Calculated properties

Crystal, Space group, Case, lab value, Method, Remark, Result
MoWLa₂N₆, "Pmm2, #25", +1.2% axial strain in the [010] direction, -, PBE, -, lattice constant a 3.891 Å; lattice constant b 7.883 Å; lattice constant c 4.515 Å; density 7.693 g/cm³; mean distance to the nearest neighbour 2.022 Å; shortest distance from N to its first shell of neighbours 1.770 Å
AlGaP₂, "P4̄m2, #115", (100) plane strained biaxially by -1.6%, -, r2SCAN+D3(BJ), -, hole mass (harmonic mean over directions) 0.301 m_e
Sn₂Gd₅Ge₂, "Cmce, #64", -, -, PBE+U, -, formation energy -0.75 eV per atom
AuAlGa, F-43m, -, -, LDA, -, elastic constant C44 42.33 GPa; Poisson's ratio (Hill average) 0.376; longitudinal speed of sound in a polycrystal 4.142 km/s; transverse speed of sound in a polycrystal 1.845 km/s; elastic Debye temperature 237.2 K
CoCu2Sn, P4mm, -, -, PBEsol, -, density of states within about 0.2 eV of the Fermi level 0.609 states/eV per atom; mean Fermi velocity 3.913 10⁵ m/s; spin polarisation near the Fermi level -14.55 %; largest spin moment on one atom 0.747 μB
MoW₂ZrN₄, "P2/m, #10", (001) plane strained biaxially by -2%, -, PET-OMAD-S (machine-learned potential), -, volume 10.1 Å³ per atom
Al₄GaSb₅, "Imm2, #44", "(100) in-plane biaxial strain of +1.5%, no out-of-plane cell relaxation", "Al0.8Ga0.2Sb (alloy, F-43m): band gap 1.49 eV (300 K, cast ingot, p-type 8.6e17 to 2.8e18 cm-3, optical)", HSE06@PBE, "doubtful: the k-mesh, or the interpolation on it, may be too coarse", calculated band gap 1.48 eV
MoTaHfSi₆, "P2, #3", -, -, MACE-MPA-0 (machine-learned potential), -, bulk modulus 216 GPa
Al6P2NAs3, P31m, on the lattice of Ga6P2NAs3, -, LDA, -, calculated smallest direct gap 0.507 eV
rocksalt calcium sulfide, "Fm3̄m, #225", at 1.5 GPa, CaS (Fm-3m) at ambient pressure: band gap 4.4 eV (indirect), HSE06@PBE, -, calculated band gap 3.54 eV
Sn₂Au, "I4/mmm, #139", "(001) in-plane biaxial strain of -3.6%, no out-of-plane cell relaxation", -, PBE, -, "density of states within about 0.2 eV of the Fermi level 0.340 states/eV per atom; mean Fermi velocity 9.947 10⁵ m/s; energy relative to the unstrained cell 27.44 meV/atom; mean in-plane stress, positive in tension -5.393 GPa"
Zn₃CoKF₉, "Cc, #9", -, -, r2SCAN, -, largest spin moment on one atom 2.770 μB